First-principles data

DFT (r2SCAN) gives a Ge substitutional on As (site 2 of 3) in Ga₄NAs₃ [#8] (doped with 8.33% germanium) a density of states within about 0.4 eV of the Fermi level of 0.123 states/eV per atom. RPBE+D3 predicts that GaAlNAs [P3m1] has a density of states within about 0.4 eV of the Fermi level of 0.083 states/eV per atom. optB88-vdW predicts that a neutral N vacancy (next to 3 Mo and 3 Ta) in WMo2TaN4 [P-6m2] (32-atom cell) has a density of states within about 0.4 eV of the Fermi level of 0.388 states/eV per atom. DFT-PBEsol gives NiPtFe₂ [#65] a density of states within about 0.4 eV of the Fermi level of 0.794 states/eV per atom, a spin polarisation near the Fermi level of -33.73 % and a largest spin moment on one atom of 2.712 μB. DFT (LDA) predicts that Ge [I41/amd] (under +0.5% of biaxial strain in the (001) plane) has a density of states within about 0.4 eV of the Fermi level of 0.030 states/eV per atom. DFT-PBE gives NiAgIn4 [I422] a density of states within about 0.4 eV of the Fermi level of 0.481 states/eV per atom and an energy of mixing from AgIn2 and NiIn2 in the I4/mcm structure of 47.20 meV/atom. DFT-PBE predicts that TiMoCN [P3m1] has a density of states within about 0.4 eV of the Fermi level of 0.352 states/eV per atom, a spin polarisation near the Fermi level of -0.25 % and a largest spin moment on one atom of 0.527 μB. DFT-PBEsol predicts that a Pt substitutional on Ir in A15 IrTi₃ [#223] (substituted fraction x = 1/8) has a density of states within about 0.4 eV of the Fermi level of 1.254 states/eV per atom. DFT-PBEsol gives a neutral Fe-on-Ni antisite (next to 4 Co, 4 Fe and 4 Ni) in FeCo4Ni3 [P-4m2] (32-atom cell) a density of states within about 0.4 eV of the Fermi level of 1.007 states/eV per atom, a spin polarisation near the Fermi level of -55.01 %, a net spin moment of the cell of 45.62 μB and a largest spin moment on one atom of 2.631 μB. DFT-PBE gives Ti₃HfSi₈ [#21] a density of states within about 0.4 eV of the Fermi level of 0.332 states/eV per atom. DFT (LDA) predicts that Ta₃B₂Al [#12] has a density of states within about 0.4 eV of the Fermi level of 0.302 states/eV per atom. DFT-PBEsol gives neutral O at an interstitial site in Pt₆RhIr [#187] (cell size N_atoms = 24) a density of states within about 0.4 eV of the Fermi level of 1.390 states/eV per atom. DFT-PBE gives a Mn substitutional on Ru in Ru₂CrLi [#225] (substituted fraction x = 1/16) a density of states within about 0.4 eV of the Fermi level of 0.776 states/eV per atom, a spin polarisation near the Fermi level of -4.58 %, a net spin moment of the cell of 3.312 μB and a largest spin moment on one atom of 2.988 μB. DFT (r2SCAN) predicts that a neutral Al interstitial in purple plague (Al₂Au) (cell size N_atoms = 24) has a density of states within about 0.4 eV of the Fermi level of 0.221 states/eV per atom. r2SCAN+D3(BJ) predicts that a Zr substitutional on Hf in TaHfTe₄ [#164] (substituted fraction x = 1/4) has a density of states within about 0.4 eV of the Fermi level of 0.418 states/eV per atom. DFT-PBE gives InAl₃Mg₁₀ [#8] a density of states within about 0.4 eV of the Fermi level of 0.380 states/eV per atom and an energy of mixing from Mg5In2 and Mg5Al2 in the C2/m structure of 0.238 meV/atom. DFT (r2SCAN) gives a neutral missing Si atom (site 1 of 6) in Sn₂Si₃ [#8] (cell size N_atoms = 30) a density of states within about 0.4 eV of the Fermi level of 0.200 states/eV per atom. DFT-PBE predicts that a Zn substitutional on Ga in A15 GaMo₃ (substituted fraction x = 1/8) has a density of states within about 0.4 eV of the Fermi level of 0.435 states/eV per atom. DFT-PBEsol gives NbTaN [#129] a density of states within about 0.4 eV of the Fermi level of 0.581 states/eV per atom. DFT (r2SCAN) predicts that Ta₄CN [#11] has a density of states within about 0.4 eV of the Fermi level of 0.360 states/eV per atom. DFT-PBE gives Li substituting for Mg in MgIn [Cmmm] (under -2% of biaxial strain in the (110) plane ({100} on the underlying cubic axes), 1 in 16) a density of states within about 0.4 eV of the Fermi level of 0.407 states/eV per atom. DFT (r2SCAN) predicts that a neutral missing Te atom (next to 1 Nb and 2 W) in a sheet of NbWTe₄ (cell size N_atoms = 36) has a density of states within about 0.4 eV of the Fermi level of 0.428 states/eV per atom. WC gives MoWGeSi₃ [#99] a density of states within about 0.4 eV of the Fermi level of 0.155 states/eV per atom. r2SCAN+D3(BJ) predicts that a neutral S vacancy (site 3 of 4) in Zr3PtS4Te4 [Pm] (24-atom cell) has a density of states within about 0.4 eV of the Fermi level of 0.288 states/eV per atom. DFT-PBEsol gives a W substitutional on Ti in Ni₂TiBe [#123] (doped with 12.5% tungsten) a density of states within about 0.4 eV of the Fermi level of 0.635 states/eV per atom. DFT (r2SCAN) gives a substitutional In atom in bcc Ta (substituted fraction x = 1/32) a density of states within about 0.4 eV of the Fermi level of 1.145 states/eV per atom. DFT-PBE predicts that RuHfCa₂O₆ [#87] has a density of states within about 0.4 eV of the Fermi level of 0.284 states/eV per atom, a spin polarisation near the Fermi level of -77.32 % and a largest spin moment on one atom of 1.246 μB. r2SCAN+SOC gives ZnCuAgPt [#25] a density of states within about 0.4 eV of the Fermi level of 0.307 states/eV per atom. PBE+D3(BJ) predicts that VNbS4 [P-6m2] has a density of states within about 0.4 eV of the Fermi level of 0.606 states/eV per atom, a spin polarisation near the Fermi level of -13.64 % and a largest spin moment on one atom of 0.713 μB. DFT (LDA) predicts that a N substitutional on O (site 1 of 3) in Sn₅CuO₆ [#99] (doped with 8.33% nitrogen) has a density of states within about 0.4 eV of the Fermi level of 0.184 states/eV per atom. DFT-PBEsol predicts that body-centered cubic V has a density of states within about 0.4 eV of the Fermi level of 1.583 states/eV per atom. DFT (r2SCAN) gives a Nb substitutional on Ti in PdTiSi₂ [#11] (doped with 12.5% niobium) (remark: doubtful: the average over energy may be far from the value at the Fermi level itself, and can even change the other way) a density of states within about 0.4 eV of the Fermi level of 0.362 states/eV per atom.